Computed values

Compound & Space group & System & Functional & Remark & Result \\
\hline
monoclinic KAgF$_{5}$ & No. 12 & (100) face, 4.2 Å thin film & HSE & - & calculated band gap 0.00 eV \\
Nb3Sb2Te5 & I-43m & S substituting for Te (4-fold site), 1 in 20 & HSE & - & substitutional energy 0.08 eV \\
Ga3P2As & C2/m & - & r²SCAN & - & formation energy -0.34 eV per atom \\
monoclinic Al$_{3}$BAs$_{2}$P$_{2}$ & No. 8 & - & r²SCAN & - & formation energy -0.45 eV per atom \\
orthorhombic LaCuGe$_{2}$ & No. 63 & - & r²SCAN & - & atomic volume 20.1 Å^3/atom \\
tetragonal Ti$_{3}$MoCo$_{2}$ & No. 123 & - & GGA-PBEsol & - & bulk elastic modulus 189 GPa \\
SrCo2Ga5 & Immm & (100) surface, 5.9 Å film & HSE & doubtful: it includes the strain energy of another functional's geometry & surface energy σ 1.20 J m⁻² \\
MnSb2 & Pa-3 & (001) surface, 9.7 Å film & GGA-PBEsol & - & nearest-neighbor distance averaged over all atoms 2.625 Å; film thickness measured between the outermost atomic centers 7.125 Å; shortest interatomic distance d$_{min}$ 2.527 Å \\
cubic Ni$_{2}$As & No. 225 & (111) face, 6.2 Å thin film & r2SCAN+rVV10 & - & N(E) within ~0.2 eV of E$_{F}$ 0.685 states/eV per atom \\
orthorhombic ScMnGe & No. 62 & - & MACE-MPA-0 (machine-learned potential) & not the ground state & formation energy -0.58 eV per atom \\
monoclinic Mg$_{2}$TaN$_{3}$ & No. 12 & Sn$_{\mathrm{Ta}}$ center, 1/6 substitution & GGA-PBEsol & - & substitutional energy 5.56 eV \\
TaW$_{4}$Mo$_{4}$ & - & slab cut parallel to the (100) plane, thickness: approx. 10 Å, indexing: ordered cell & HSE & - & electron work function 4.14 eV \\
orthorhombic InGa$_{2}$Al$_{2}$N$_{5}$ & No. 44 & neutral Ga$_{\mathrm{Al}}$ center, 30 atoms per supercell, pure elements as reference & r²SCAN & - & energy of formation 1.96 eV \\
orthorhombic Ti$_{2}$WAl$_{9}$ & No. 69 & - & GGA-PBEsol & - & atomic volume 15.2 Å^3/atom \\
monoclinic CaAuInGa & No. 12 & (100) face, 10.4 Å thin film & r²SCAN & - & surface energy σ 0.77 J m⁻² \\
Zn2Sn2SiGeO10 & C2 & - & r²SCAN & - & formation energy -2.01 eV per atom \\
tetragonal AuCuIn & No. 107 & - & optB88-vdW & - & atomic volume 17.9 Å^3/atom \\
orthorhombic Sn$_{2}$Si$_{2}$CGe$_{3}$ & No. 35 & neutral V$_{\mathrm{Ge}}$ center (next to 3 Si and 1 Sn), 32 atoms per supercell, pure elements as reference & r²SCAN & - & energy of formation 2.96 eV \\
Hf3Ru4Al & Pmmm & - & r2SCAN+SOC & - & atomic volume 16.0 Å^3/atom \\
monoclinic Sr$_{2}$PdNiAs$_{4}$ & No. 6 & Ag$_{\mathrm{Pd}}$ center, 1/4 substitution & GGA-PBEsol & - & unit-cell parameter a 4.382 Å; unit cell dimension b 4.548 Å; c 8.570 Å; average distance from the impurity site to the 5 nearest atoms 2.614 Å; ΔV$_{atom}$/V$_{atom}$ 0.830 % \\
monoclinic Sr$_{2}$PrSbO$_{6}$ & No. 14 & neutral V$_{\mathrm{Pr}}$ center, 40-atom supercell & HISS & doubtful & calculated widest band gap in the vicinity of the Fermi level 3.777 eV \\
Sc3RuCo2Sn3 & P-62m & (10-10) surface, 6.4 Å film & GGA-PBEsol & - & nearest-neighbor distance averaged over all atoms 2.602 Å; film thickness measured between the outermost atomic centers 4.810 Å; shortest interatomic distance d$_{min}$ 2.537 Å \\
tetragonal La$_{2}$Nb$_{2}$O$_{5}$S$_{2}$ & No. 139 & neutral V$_{\mathrm{Nb}}$ center, 33 atoms per supercell, pure elements as reference & optB88-vdW & doubtful: it includes the strain energy of another functional's geometry & energy of formation 1.18 eV \\
BaSr2CrF8 & P-1 & (110) surface, 10.6 Å film & MS1 & - & ionization energy 4.55 eV \\